Computed values

compound & space group & method & remark & shortest Cu–neighbor distance in the first coordination shell [angstrom] & d$_{max}$ from Cu to its first coordination shell [angstrom] \\
\hline
CuFePt$_{2}$F$_{12}$ & P-1 & PBEsol & doubtful & 2.017 & 2.035 \\